- NbCoSn (F-43m): r²SCAN+rVV10 E_form -0.31 eV/atom
- Zr2CoCuGe2 (Pmc21): r²SCAN E_form -0.65 eV/atom
- zinc-blende GaAs (F-43m), Ge on Ga's site: a hydrogen-like model (on r²SCAN's band mass) (remark: a hydrogen-like estimate) donor level below the CBM (HSE06) 0.01 eV, HSE06 depth of the defect's deepest level from the nearer band edge 0.01 eV
- BaCu2O8V2 (No. 122): r²SCAN+U magnetic moment per atom 0.00 μ_B/atom
- Al15CrO48Y16 (No. 2): r²SCAN0 (remark: the magnetic order is undecided) magnetic moment per atom 0.04 μ_B/atom
- scheelite thorium orthogermanate: r²SCAN γ_(001) for the most stable termination 1.077 J m⁻²
- O7Ta2Th (No. 12): r²SCAN electronic contribution to the dielectric constant from r2SCAN 4.97
- Al2InN3 (No. 186): r²SCAN+rVV10 bulk elastic modulus 183 GPa
- GeI3Tl (No. 62): r²SCAN+rVV10 D_calc 6.09 g/cm³, decomposition energy (negative if stable) -3 meV atom⁻¹, cohesive energy 2.64 eV/atom
- Sc2V3O8 (C2/m): r²SCAN E_form -3.12 eV/atom
- Ag2GeHgS3Se (No. 8), neutral vacancy on the S sublattice (VS): r²SCAN+rVV10 ΔM_tot per vacancy 0.00 μ_B
- N5Ti4 (No. 87), (001) facet: r²SCAN electron work function 3.85 eV
- Al2GeMgN4 (No. 121): TASK calculated TASK lowest direct band gap minus fundamental band gap 0.00 eV
- CsCuNd2Se4 (No. 63), (001) facet: r²SCAN surface energy σ 0.39 J m⁻²
- HfO32Ti7Zn16 (No. 5): r²SCANh calculated band gap 3.84 eV
- Al4FeTh (No. 51): r²SCAN E_form -0.37 eV/atom